Simulation summary

At the HSEsol level, a neutral missing Ge atom in hexagonal CuGe (P63/mmc) (32-atom cell) shows an electronic DOS in a window of about ±0.4 eV centered on the Fermi energy of 0.272 states/eV per atom.
At the BEEF-vdW level, monoclinic Ca2BiF (P21/c) (remark: doubtful: it includes the strain energy of another functional's geometry) shows an enthalpy of formation of -2.03 eV atom⁻¹.
According to GGA-PBEsol, tetragonal ordered Rb0.5K0.5HI2 (I422) has a reciprocal of the direction-averaged inverse hole effective mass of 0.731 m₀, a Voigt–Reuss–Hill shear modulus of 5.26 GPa, an aggregate Young's modulus Y (VRH) of 13.51 GPa, a maximum zone-centre vibrational frequency of the computational cell of 942.7 cm-1, a mixing enthalpy with respect to I4/mcm KHI2 and I4/mcm RbHI2 of 2.020 meV atom⁻¹ and a ν (Hill average) of 0.284.
According to HISS, monoclinic RbCl2F (Cm) has an electron effective mass m* of 1.08 m₀.
According to PET-OMAD-S (machine-learned potential), a tetragonal Sc4AsS3(100) slab (I4/mmm) (7.8 Å film) has a surface energy per unit area of 0.65 J m-2.
According to r2SCAN meta-GGA, the (001) surface of CrPd2Au6 (C2/m) (18.2 Å film) (remark: not the ground state) has an electronic DOS in a window of about ±0.2 eV centered on the Fermi energy of 0.442 states/eV per atom, a spin polarization near the Fermi level of 32.31 % and a highest spin moment of any atom of 3.837 μ_B.
According to HSE12, rhombohedral ordered PbS0.5Se0.25Te0.25 (R-3m) has a theoretical lowest direct band-gap energy E_dir of 1.087 eV.
At the vdW-DF-C09 level, a trigonal NiAgCu4(11-20) slab (P-3m1) (7.8 Å film) shows an electronic DOS in a window of about ±0.2 eV centered on the Fermi energy of 0.511 states/eV per atom, a spin polarization near the Fermi level of -20.80 % and a highest spin moment of any atom of 0.413 μ_B.
According to SevenNet-0 (machine-learned potential), an orthorhombic LaGa4Al(110) slab (Cmcm) (12.9 Å film) has a surface energy per unit area of 0.59 J m-2.
According to DFT-LDA, a (001)-cut slab of IrPt (about 8 Å thick) has a work function φ of 5.72 eV.
According to PBEsol+DMFT, rhombohedral Fe2Co3 (R-3m) (remark: not the ground state) has a maximum long-time d-shell magnetic moment in the paramagnetic phase of 1.050 μ_B, an instantaneous d-shell moment (maximum over sites) of 2.079 μ_B and a quasiparticle mass enhancement 1/Z of 2.135.
At the r²SCAN+D3(BJ) level, Fe substituting for Ge in GeS2 (P42/nmc) (1 in 8) (remark: doubtful: the moment doesn't fit the electron count, so bands are partly filled on this k-mesh) shows a net spin magnetization integrated over the cell of 4.222 μ_B and a highest spin moment of any atom of 3.457 μ_B.